Within B2GP-PLYP-D3(BJ)//ωB97X-D3(BJ), the gas-phase dissociation InMe2(SH) → InMe(SH) + CH3 (remark: not checked against measurements) is found to have an energy required to break the bond at T = 0 K of 2.60 eV.
Within PBE0-D3(BJ)//ωB97X-D3(BJ), the gas-phase dissociation Ge2 → Ge + Ge (parent molecule: digermanium) (remark: not checked against measurements; an atom's spin-orbit lowering may be too small) is found to have an energy required to break the bond at T = 0 K of 2.83 eV.
the gas-phase dissociation MoCl(OMe) → MoCl + OCH3 was studied in B2GP-PLYP-D3(BJ)//ωB97X-D3(BJ) (remark: not checked against measurements), where its energy required to break the bond at T = 0 K equals 3.67 eV.
Within CCSD(T)//ωB97X-D3(BJ), the gas-phase dissociation SnMeF3 → SnMeF2 + F (remark: not checked against measurements) is found to have an energy required to break the bond at T = 0 K of 4.98 eV.
Within ωB97M-V//ωB97X-D3(BJ), the gas-phase dissociation PhCF3 → C7H4F3 (SMILES FC(F)(F)c1[c]cccc1) + H (parent molecule: trifluoromethylbenzene) (remark: not checked against measurements) is found to have an energy required to break the bond at T = 0 K of 4.89 eV.
Within r2SCAN-D4//ωB97X-D3(BJ), the gas-phase dissociation BiH → Bi + H (remark: not checked against measurements) is found to have an energy required to break the bond at T = 0 K of 2.22 eV.
the gas-phase dissociation Zn(NMe2) → Zn + NMe2 was studied in r2SCAN-D4//ωB97X-D3(BJ) (remark: not checked against measurements), where its energy required to break the bond at T = 0 K equals 0.43 eV.
the gas-phase dissociation TaF5(AsH3) → TaF5 + AsH3 was studied in B2GP-PLYP-D3(BJ)//ωB97X-D3(BJ) (remark: not checked against measurements), where its energy required to break the bond at T = 0 K equals 0.58 eV.